Relaxed structures from a DFT study of Bi at the Σ5 (001) twist grain boundary in bcc Mo

They can include metastable forms and reference structures, such as a clean host or a free molecule. Learned potentials proposed many of the starting structures, and made any amorphous part.

A slab (1 Bi and 163 Mo atoms), relaxed in r2SCAN with the first 32 atoms held:
164
Lattice="9.9636 0 0 0 9.9636 0 0 0 38.3" pbc="T T F"
Mo 6.091 0.108 15.738
Mo 8.925 0.887 15.743
Mo 5.013 2.987 15.703
Mo 1.109 5.09 15.738
Mo 3.943 5.869 15.743
Mo 0.031 7.969 15.703
Mo 1.841 2.189 15.95
Mo 8.189 3.787 15.952
Mo 6.823 7.171 15.95
Mo 3.207 8.769 15.952
Mo 3.747 1.057 17.239
Mo 6.282 4.921 17.241
Mo 8.729 6.039 17.239
Mo 1.3 9.903 17.241
Mo 6.525 2.136 17.725
Mo 3.495 3.86 17.706
Mo 1.543 7.118 17.725
Mo 8.477 8.842 17.706
Mo 9.441 1.721 18.032
Mo 0.591 4.265 18.031
Mo 4.458 6.703 18.032
Mo 5.572 9.247 18.031
Mo 1.653 2.368 19.405
Mo 8.374 3.621 19.4
Mo 6.635 7.35 19.405
Mo 3.392 8.603 19.4
Mo 7.506 0.505 19.589
Mo 4.61 1.551 19.585
Mo 5.417 4.436 19.588
Mo 2.524 5.487 19.589
Mo 9.592 6.533 19.585
Mo 0.435 9.418 19.588
Mo 8.78 1.11 6.5
Mo 2.245 1.885 6.504
Mo 4.793 3.1 6.502
Mo 8.227 3.881 6.504
Mo 0.806 5.091 6.501
Mo 4.243 5.868 6.501
Mo 6.786 7.078 6.504
Mo 0.256 7.859 6.502
Mo 2.804 9.075 6.504
Mo 6.233 9.849 6.5
Mo 1.017 0.008 7.944
Mo 4.032 0.987 7.944
Mo 6.993 1.999 7.941
Mo 0.048 2.98 7.94
Mo 3.008 3.991 7.943
Mo 6.025 4.974 7.946
Mo 8.988 5.984 7.946
Mo 2.041 6.968 7.943
Mo 5.001 7.979 7.94
Mo 8.02 8.96 7.941
Mo 6.014 0.001 9.538
Mo 8.999 0.994 9.538
Mo 5.012 2.988 9.534
Mo 8.007 3.983 9.549
Mo 1.026 4.986 9.538
Mo 4.023 5.973 9.538
Mo 7.006 6.976 9.549
Mo 0.037 7.971 9.534
Mo 2.028 1.992 9.55
Mo 3.021 8.967 9.55
Mo 4.015 0.996 11.111
Mo 7.005 1.995 11.098
Mo 0.034 2.988 11.098
Mo 3.024 3.982 11.099
Mo 6.017 4.98 11.109
Mo 8.995 5.979 11.109
Mo 2.025 6.977 11.099
Mo 5.015 7.971 11.098
Mo 8.008 8.964 11.098
Mo 1.034 9.962 11.111
Mo 6.013 0.007 12.674
Mo 9 0.988 12.675
Mo 2.018 1.996 12.721
Mo 5.014 2.99 12.665
Mo 8.016 3.981 12.721
Mo 1.026 4.992 12.673
Mo 4.023 5.967 12.674
Mo 6.996 6.978 12.721
Mo 0.035 7.969 12.665
Mo 3.032 8.962 12.721
Mo 7.006 2.013 14.229
Mo 0.033 2.987 14.222
Mo 3.026 3.965 14.23
Mo 2.024 6.994 14.23
Mo 5.016 7.972 14.222
Mo 8.007 8.947 14.229
Mo 1.073 0.007 14.261
Mo 3.977 0.988 14.26
Mo 6.051 4.991 14.26
Mo 8.961 5.968 14.26
Mo 2.525 0.503 21.052
Mo 9.505 1.536 21.058
Mo 6.531 2.495 21.066
Mo 3.5 3.495 21.069
Mo 0.531 4.455 21.055
Mo 7.507 5.486 21.054
Mo 4.522 6.518 21.052
Mo 1.545 7.475 21.07
Mo 8.484 8.478 21.063
Mo 5.513 9.437 21.056
Mo 1.533 2.488 22.624
Mo 8.504 3.501 22.624
Mo 6.515 7.469 22.617
Mo 3.521 8.485 22.621
Mo 7.509 0.504 22.657
Mo 4.522 1.504 22.657
Mo 5.513 4.491 22.652
Mo 2.526 5.485 22.657
Mo 9.505 6.482 22.657
Mo 0.531 9.473 22.658
Mo 2.529 0.503 24.199
Mo 9.504 1.507 24.212
Mo 6.514 2.496 24.196
Mo 3.521 3.492 24.213
Mo 0.535 4.49 24.197
Mo 7.508 5.479 24.202
Mo 4.521 6.488 24.191
Mo 1.536 7.482 24.201
Mo 8.506 8.471 24.2
Mo 5.521 9.471 24.195
Mo 7.507 0.511 25.797
Mo 4.522 1.5 25.797
Mo 1.532 2.495 25.795
Mo 8.513 3.49 25.798
Mo 5.529 4.489 25.787
Mo 2.53 5.485 25.801
Mo 9.514 6.48 25.803
Mo 6.518 7.484 25.774
Mo 3.515 8.477 25.792
Mo 0.535 9.471 25.803
Mo 2.52 0.49 27.348
Mo 6.519 2.505 27.313
Mo 0.538 4.499 27.34
Mo 7.52 5.47 27.346
Mo 4.515 6.482 27.325
Mo 1.534 7.485 27.317
Mo 8.525 8.472 27.343
Mo 5.517 9.48 27.329
Mo 9.495 1.504 27.369
Mo 3.519 3.482 27.363
Mo 7.487 0.498 28.94
Mo 1.507 2.481 28.94
Mo 6.516 7.481 28.887
Mo 4.529 1.511 28.959
Mo 8.51 3.479 28.98
Mo 5.554 4.492 28.959
Mo 2.512 5.502 28.965
Mo 9.521 6.508 28.99
Mo 3.535 8.462 28.978
Mo 0.576 9.458 28.992
Mo 6.487 2.494 30.316
Mo 1.54 7.505 30.313
Mo 2.566 0.696 30.425
Mo 0.641 4.368 30.408
Mo 7.516 5.614 30.4
Mo 4.647 6.464 30.41
Mo 8.403 8.447 30.427
Mo 5.503 9.357 30.406
Mo 3.58 3.569 30.466
Bi 9.341 1.347 31.143
Mo 1.888 2.689 31.821
Mo 6.537 7.468 31.792

A slab (1 Bi and 164 Mo atoms), relaxed in r2SCAN with the first 32 atoms held:
165
Lattice="9.9636 0 0 0 9.9636 0 0 0 38.3" pbc="T T F"
Mo 6.091 0.108 15.738
Mo 8.925 0.887 15.743
Mo 5.013 2.987 15.703
Mo 1.109 5.09 15.738
Mo 3.943 5.869 15.743
Mo 0.031 7.969 15.703
Mo 1.841 2.189 15.95
Mo 8.189 3.787 15.952
Mo 6.823 7.171 15.95
Mo 3.207 8.769 15.952
Mo 3.747 1.057 17.239
Mo 6.282 4.921 17.241
Mo 8.729 6.039 17.239
Mo 1.3 9.903 17.241
Mo 6.525 2.136 17.725
Mo 3.495 3.86 17.706
Mo 1.543 7.118 17.725
Mo 8.477 8.842 17.706
Mo 9.441 1.721 18.032
Mo 0.591 4.265 18.031
Mo 4.458 6.703 18.032
Mo 5.572 9.247 18.031
Mo 1.653 2.368 19.405
Mo 8.374 3.621 19.4
Mo 6.635 7.35 19.405
Mo 3.392 8.603 19.4
Mo 7.506 0.505 19.589
Mo 4.61 1.551 19.585
Mo 5.417 4.436 19.588
Mo 2.524 5.487 19.589
Mo 9.592 6.533 19.585
Mo 0.435 9.418 19.588
Mo 8.777 1.11 6.5
Mo 2.242 1.886 6.504
Mo 4.79 3.101 6.501
Mo 8.223 3.882 6.504
Mo 0.803 5.091 6.501
Mo 4.239 5.87 6.501
Mo 6.783 7.079 6.504
Mo 0.253 7.86 6.502
Mo 2.8 9.075 6.504
Mo 6.229 9.851 6.5
Mo 1.014 0.009 7.944
Mo 4.029 0.989 7.944
Mo 6.99 2 7.941
Mo 0.045 2.981 7.94
Mo 3.005 3.992 7.943
Mo 6.022 4.975 7.945
Mo 8.984 5.985 7.946
Mo 2.037 6.969 7.943
Mo 4.998 7.98 7.94
Mo 8.016 8.96 7.941
Mo 6.01 0.002 9.538
Mo 8.996 0.995 9.538
Mo 2.025 1.993 9.55
Mo 5.009 2.989 9.534
Mo 8.004 3.984 9.549
Mo 1.023 4.987 9.538
Mo 4.02 5.974 9.538
Mo 7.003 6.977 9.549
Mo 0.034 7.972 9.534
Mo 3.018 8.968 9.55
Mo 1.032 -0.001 11.111
Mo 4.013 0.997 11.11
Mo 7.003 1.995 11.098
Mo 0.032 2.989 11.098
Mo 3.021 3.983 11.099
Mo 6.015 4.981 11.109
Mo 8.993 5.979 11.109
Mo 2.023 6.978 11.099
Mo 5.013 7.971 11.098
Mo 8.005 8.965 11.098
Mo 6.011 0.007 12.674
Mo 8.998 0.989 12.675
Mo 2.016 1.997 12.721
Mo 5.013 2.99 12.665
Mo 8.015 3.981 12.721
Mo 1.024 4.992 12.673
Mo 4.021 5.968 12.673
Mo 6.995 6.978 12.721
Mo 0.033 7.97 12.665
Mo 3.03 8.963 12.721
Mo 7.005 2.013 14.229
Mo 0.033 2.988 14.222
Mo 3.025 3.966 14.23
Mo 2.023 6.994 14.23
Mo 5.015 7.972 14.222
Mo 8.006 8.947 14.229
Mo 1.072 0.007 14.261
Mo 3.975 0.988 14.26
Mo 6.05 4.991 14.26
Mo 8.96 5.968 14.259
Mo 2.523 0.501 21.051
Mo 9.501 1.535 21.056
Mo 6.527 2.491 21.067
Mo 3.5 3.493 21.064
Mo 0.528 4.453 21.054
Mo 7.505 5.483 21.053
Mo 4.52 6.515 21.054
Mo 1.545 7.473 21.067
Mo 8.482 8.476 21.063
Mo 5.512 9.434 21.056
Mo 1.529 2.483 22.62
Mo 8.5 3.498 22.624
Mo 6.512 7.465 22.622
Mo 3.52 8.48 22.619
Mo 7.505 0.501 22.659
Mo 4.521 1.498 22.658
Mo 5.511 4.485 22.656
Mo 2.523 5.482 22.657
Mo 9.501 6.479 22.656
Mo 0.528 9.467 22.658
Mo 2.523 0.495 24.193
Mo 9.497 1.498 24.202
Mo 6.513 2.489 24.201
Mo 3.52 3.484 24.202
Mo 0.531 4.481 24.195
Mo 7.503 5.477 24.198
Mo 4.516 6.481 24.197
Mo 1.53 7.472 24.194
Mo 8.499 8.467 24.201
Mo 5.515 9.465 24.197
Mo 7.505 0.501 25.816
Mo 4.526 1.495 25.801
Mo 1.53 2.487 25.778
Mo 8.5 3.481 25.801
Mo 5.517 4.481 25.801
Mo 2.521 5.481 25.802
Mo 9.503 6.473 25.799
Mo 6.512 7.472 25.785
Mo 3.516 8.469 25.789
Mo 0.53 9.462 25.804
Mo 2.522 0.485 27.333
Mo 6.51 2.494 27.336
Mo 3.527 3.485 27.343
Mo 0.53 4.487 27.337
Mo 7.502 5.463 27.347
Mo 4.506 6.476 27.344
Mo 1.534 7.462 27.312
Mo 8.517 8.455 27.347
Mo 5.512 9.467 27.348
Mo 9.492 1.493 27.363
Mo 1.541 2.494 28.888
Mo 6.511 7.462 28.902
Mo 7.485 0.494 28.982
Mo 4.516 1.51 28.968
Mo 8.499 3.461 28.99
Mo 5.518 4.503 28.977
Mo 2.507 5.476 28.99
Mo 9.526 6.477 28.963
Mo 3.504 8.445 28.961
Mo 0.555 9.462 28.975
Mo 1.519 7.478 30.316
Mo 2.53 0.604 30.402
Mo 6.484 2.44 30.366
Mo 3.436 3.499 30.414
Mo 0.537 4.34 30.409
Mo 7.484 5.595 30.415
Mo 4.628 6.478 30.429
Mo 8.43 8.428 30.422
Mo 5.505 9.363 30.429
Mo 9.606 1.472 30.506
Mo 1.529 2.459 31.798
Mo 6.533 7.484 31.823
Bi 7.527 0.511 32.318
